{"compound": "Ta-Mn-Co compound Ta2MnCo3", "space_group": "R-3m, #166", "method": "DFT-r2SCAN", "first-neighbor distance r(Mn–Co) [angstrom]": 2.37, "first-neighbor distance r(Ta–Co) [angstrom]": 2.74}
{"compound": "scandium zirconium nickel germanide (Sc2ZrNi4Ge4)", "space_group": "Immm, #71", "method": "DFT-r2SCAN", "real permittivity ε′ at 633 nm": 6.7, "imaginary part of the dielectric function at 633 nm": 19}
{"compound": "Br7 Ge2 Na2 Rb1", "space_group": "Imm2, #44", "method": "DFT-HSE06", "theoretical minimum direct band gap [eV]": 1.89, "theoretical electronic band gap Eg with SOC included [eV]": 1.86}
{"compound": "Tl2BiAuCl6", "space_group": "P1", "method": "r²SCAN+rVV10 shifted to the HSE06 gap", "photon energy hν at the 1 per micron onset of direct absorption [eV]": 3.42, "theoretical absorption threshold measured from the band-gap energy [eV]": 0.28, "photon energy hν at the 10 per micron onset of direct absorption [eV]": 4.21, "direct optical absorption coefficient α at λ = 589 nm [per μm]": 0.00, "photovoltaic efficiency limit of a 0.5 μm film from direct optical transitions [%]": 1.9}
{"compound": "As1 Cu3 O4", "space_group": "I-42m, #121", "method": "DFT-r2SCAN", "solar-weighted absorptance of an optically thick sample [%]": 79, "T_lum (film thickness 10 nm) [%]": 72, "spectral extent of optical hyperbolicity [eV]": 0.00, "mean imaginary dielectric constant ε₂ due to interband transitions at wavelengths of 800 to 2500 nm": 6.8}
{"compound": "lanthanum magnesium germanide (LaMg2Ge)", "space_group": "P4/mmm, #123", "method": "DFT-r2SCAN", "lightness (L*)": 83, "color coordinate a*": 0.00, "b* value": 6, "C* (CIELAB color)": 6}
{"compound": "La2Co2Ge2N", "space_group": "C2/m", "method": "DFT-r2SCAN", "⟨q_Bader⟩(La) [e]": 1.54, "⟨q_Bader⟩(Co) [e]": 0.00, "⟨q_Bader⟩(Ge) [e]": -0.80, "⟨q_Bader⟩(N) [e]": -1.48}
{"compound": "rhodium gallium antimonide (RhGaSb)", "space_group": "F-43m, #216", "method": "DFT-r2SCAN", "wavelength of the reflectance dip [nm]": 620, "reflectance R(λ_dip) [%]": 48}
{"compound": "strontium cobalt ruthenium oxide (Sr3CoRuO6)", "space_group": "C2/c, #15", "method": "r²SCAN+U", "⟨q_Bader⟩(Sr) [e]": 1.59, "⟨q_Bader⟩(Co) [e]": 1.28, "⟨q_Bader⟩(Ru) [e]": 1.73, "⟨q_Bader⟩(O) [e]": -1.30}
{"compound": "sodium calcium cerium fluoride (NaCaCeF6)", "space_group": "P3, #143", "method": "r²SCAN+U", "avg. Bader vol. (Na) [Å³]": 8.5, "avg. Bader vol. (Ca) [Å³]": 11.3, "avg. Bader vol. (Ce) [Å³]": 16.0, "avg. Bader vol. (F) [Å³]": 13.6}
{"compound": "La-Ir-Pd compound La4IrPd2", "space_group": "C2/m, #12", "method": "DFT-r2SCAN", "absorption cross section per unit volume of a small sphere in water from 400 to 700 nm [μm²/μm³]": 17, "absorption cross section per unit volume of a small sphere in water from 700 to 1350 nm [μm²/μm³]": 6.5}
{"compound": "Sb1 Se3 Sn1", "space_group": "P21/m, #11", "method": "r²SCAN+rVV10", "resistivity–mean free path product along the worst axis [×10⁻¹⁶ Ω m²]": 31.2}
{"compound": "Cr-Sn compound CrSn2", "space_group": "Fddd, #70", "method": "DFT-r2SCAN", "formation energy per atom [eV atom⁻¹]": 0.12}
{"compound": "La-Mg-Ag-Zn compound La2MgAg3Zn4", "space_group": "P-4m2, #115", "method": "DFT-r2SCAN", "DOS at EF [per eV per atom]": 0.65}
{"compound": "rhodium hafnium nitride (RhHf2N2)", "space_group": "I4/mmm, #139", "method": "DFT-r2SCAN", "optical reflectivity R at 450 nm [%]": 25, "optical reflectivity R at 550 nm [%]": 28, "optical reflectivity R at 633 nm [%]": 39, "optical reflectivity R at 650 nm [%]": 42}
{"compound": "Sr-Ni-Ir compound SrNiIr", "space_group": "Imma, #74", "method": "DFT-r2SCAN", "density of states at the Fermi level with spin-orbit coupling [per eV per atom]": 0.59}
{"compound": "KLiRuF6", "space_group": "P312", "method": "DFT-r2SCAN", "formation energy per atom [eV atom⁻¹]": -2.56}
{"compound": "sodium bismuth rhodium oxide (NaBi2RhO6)", "space_group": "R3, #146", "method": "DFT-r2SCAN", "E(VB) − E(VB−1) [eV]": 0.35}
{"compound": "Ac1 B3 O6", "space_group": "Ibam, #72", "method": "DFT-r2SCAN", "electron effective mass m* [m₀]": 0.58}
{"compound": "Ta3V3Rh2", "space_group": "Pmm2", "method": "DFT-r2SCAN", "avg. Bader vol. (Ta) [Å³]": 15.4, "avg. Bader vol. (V) [Å³]": 11.6, "avg. Bader vol. (Rh) [Å³]": 20.8}
{"compound": "calcium silver zinc germanide (CaAgZnGe2)", "space_group": "I-4m2, #119", "method": "DFT-r2SCAN", "formation energy per atom [eV atom⁻¹]": -0.37}
{"compound": "InHfTaO6", "space_group": "P-31c", "method": "DFT-r2SCAN", "electron effective mass m* [m₀]": 0.84}
{"compound": "C10H20Cl2CuN4O10", "space_group": "P-1, #2", "method": "r²SCAN+rVV10", "unsigned quadrupole coupling constant (QCC) of Cl [MHz]": 69.6, "highest nuclear quadrupole resonance frequency of chlorine [MHz]": 34.9}
{"compound": "Y-Sc-Ag compound YScAg4", "space_group": "P4/mmm, #123", "method": "DFT-r2SCAN", "EFG tensor eigenvalue Vzz for Y [×10²¹ V/m²]": 0.94, "electric field gradient asymmetry η at the yttrium nucleus": 0.00, "EFG tensor eigenvalue Vzz for Sc [×10²¹ V/m²]": 0.40, "electric field gradient asymmetry η at the scandium nucleus": 0.00, "unsigned quadrupole coupling constant (QCC) of Sc [MHz]": 2.14, "highest nuclear quadrupole resonance frequency of scandium [MHz]": 0.459}